low-density amorphous structure of InGaZnO4 at 4.75 grams per cubic centimetre, In atom (bonded to 4 O; 3.61 Å from the defect) at interstitial H (charge -1; as H on metal; nearest metals Ga at 1.7 Å, Zn at 1.7 Å, Zn at 3.4 Å, In at 3.6 Å and Zn at 3.6 Å)
functional: DFT (r2SCAN)
remark: such values missed their lab check, which had only other elements; a learned potential made the glass; usually not the lowest form at this charge
¹¹⁵In nuclear quadrupole coupling constant (C_Q): 373 MHz
electric field gradient asymmetry parameter: 0.10